Calculated properties

r²SCAN run on RbLuTe2 (P63/mmc, #194) finished: mean atomic volume = 36.3 Å^3/atom
r2SCAN+rVV10 run on Hf5Bi4 (I4/m) finished: calculated energy band gap = 0.00 eV
r2SCAN+rVV10 run on antimony oxybromide (P4/nmm, #129), +3% biaxial strain in the (001) plane finished: mean atomic volume = 20.2 Å^3/atom
r²SCAN run on In3AlNP3 (Amm2, #38), on the lattice of Ga3AlNP3 (remark: doubtful: the gap is so narrow that the bands may be crossed or inverted) finished: calculated energy band gap = 0.13 eV